DFT results

crystal; case; functional; remark; result
a-InGaZnO (In:Ga:Zn = 1:1:2); O atom (bonded to 1 In, 1 Ga and 1 Zn at 1.82 to 2.03 Å), non-defective cell, melt-quench realization 2; HSE06 on r2SCAN geometries; "such values missed their lab check; a learned potential made the glass"; C_Q(¹⁷O) 4.89 MHz
reduced-density amorphous InGaZnO4 (ρ = 5.24 g cm⁻³); "O atom (bonded to 2 In and 2 Ga; to 1 In and 2 Ga without the defect; 2.61 Å from the defect) at interstitial H (charge -1; as H on metal; nearest metals Ga at 1.5 Å, Zn at 2.7 Å, Ga at 2.8 Å, Ga at 3.0 Å and In at 3.0 Å)"; LAK on r2SCAN geometries; "such values missed their lab check; a learned potential made the glass; usually not the lowest form at this charge"; C_Q(¹⁷O) -2.28 MHz
amorphous In-Ga-Zn oxide (In:Ga:Zn = 2:1:1); "O atom (bonded to 1 In and 3 Zn; 3.30 Å from the defect) at an O vacancy (charge +2; the missing O was bonded to 1 In, 1 Ga and 2 Zn; nearest metals Zn at 1.9 Å, Ga at 2.0 Å, In at 2.0 Å, Zn at 2.7 Å and Zn at 3.7 Å)"; r2SCAN; "such values missed their lab check; a learned potential made the glass; includes a lasting rearrangement of the glass"; "C_Q(¹⁷O) 1.61 MHz; asymmetry ηQ of the quadrupole coupling tensor 0.86"
a-InGaZnO (In:Ga:Zn = 1:3:6); "O atom (bonded to 1 In, 1 Ga and 2 Zn; 2.42 Å from the defect) at interstitial H (charge -1; as H on metal; nearest metals Zn at 1.6 Å, Zn at 1.7 Å, Ga at 2.3 Å, Zn at 2.8 Å and In at 3.1 Å)"; LAK on r2SCAN geometries; "such values missed their lab check; a learned potential made the glass; usually not the lowest form at this charge"; C_Q(¹⁷O) -2.41 MHz